formula, symmetry, system, functional, result
Nb2TiRe, P2/m, -, PBEsol, lattice constant a 2.807 Å; lattice constant b 4.516 Å; lattice constant c 5.218 Å; density 10.77 g/cm³; mean distance to the nearest neighbour 2.695 Å; β of the conventional cell 101.8 °
La2YLuO6, Pm, biaxially strained by -1.6% in the (100) plane, PBE, volume 15 Å³ per atom